Computed values

| Formula | Space group | System | Theory | Remark | Result |
|---|---|---|---|---|---|
| AlCu7 | I4/mmm, No. 139 | - | EAM (force field) | - | average volume per atom 12.5 Å^3/atom |
| Cu2I4Mg | I-42m, No. 121 | - | r2SCAN meta-GGA | - | elastic-constant Debye temperature T_D 154.6 K |
| CoFe5Pt4 | P4/mmm, No. 123 | - | PBEsol+SOC | - | total magnetic moment per atom 1.77 μB/atom |
| Pt4GeTe5 | R-3m | +2.4% biaxial strain in the (11-20) plane, other dimensions held | HSE06 hybrid DFT | - | D(E) averaged from about 0.2 eV below to about 0.2 eV above E_F 0.412 states/eV per atom |
| BaCdSb2 | P4/nmm, No. 129 | fixed BaZnSb2 cell | r2SCAN meta-GGA | - | average distance from each atom to its closest neighbor 3.115 Å; avg. NN distance at the Cd site (4 neighbors) 2.903 Å |
| O6Sb2Sn | C2/c, No. 15 | biaxially strained by -2.4% in the (001) plane | M06-SX | - | calculated band gap 0.81 eV |
| RhTi5 | C2/m, No. 12 | - | r2SCAN meta-GGA | - | calculated band gap 0.00 eV |
| Ag2Ba2InS2Se4Y | C2/m, No. 12 | under uniaxial strain of -0.75% in the [100] direction | r2SCAN meta-GGA | - | average electron effective mass 0.25 mₑ |
| WAlO4 | Cmmm | +1.5% biaxial strain in the (001) plane | r²SCAN-L | - | D(E) averaged from about 0.2 eV below to about 0.2 eV above E_F 0.183 states/eV per atom; strain energy E_s 6.544 meV per atom; mean in-plane stress (negative in compression) 7.468 GPa |
| Fe2GeLa | P6_3/mmc, No. 194 | - | HSE06 hybrid DFT | doubtful: the cell isn't fully relaxed | softest optical mode frequency at q = 0 (negative if unstable) 55.03 cm-1 |
| Al5Co6Ti | Cmmm, No. 65 | - | HSE06 hybrid DFT | - | D(E) averaged from about 0.4 eV below to about 0.4 eV above E_F 0.391 states/eV per atom |
| AlInS3 | R3m, No. 160 | - | r²SCAN+D3(BJ) | - | formation enthalpy -0.99 eV per atom |
| FeNiPd2 | P2/m, No. 10 | P = 4 GPa | vdW-DF-C09 | - | average volume per atom 12.8 Å^3/atom |
| Mo4Ni | Fmmm, No. 69 | - | DFT-LDA | - | D(E) averaged from about 0.2 eV below to about 0.2 eV above E_F 0.728 states/eV per atom |
| CN4Nb5 | R-3m, No. 166 | - | DFT (PBEsol) | - | average volume per atom 10.6 Å^3/atom |
| CoPt2Sc3 | P4/mmm, No. 123 | P = 12 GPa | LDA (VWN) | doubtful | total magnetic moment per atom 0.02 μB/atom |